With optB88-vdW, we obtain for PdRuP (F4̄3m, No. 216) a density of states within about 0.2 eV of the Fermi level of 0.432 states/eV per atom and a mean Fermi velocity of 6.632 10⁵ m/s.